DFT results

Formula  Symmetry  Functional  Highest zone-centre phonon wavenumber with the longitudinal-optical (LO) correction [1/cm]
Fe2TiO5  C2/m  r2SCAN+U, with HSE06's ε∞  802
Mg2CoO4  P4122  r2SCAN+U, with HSE06's ε∞  747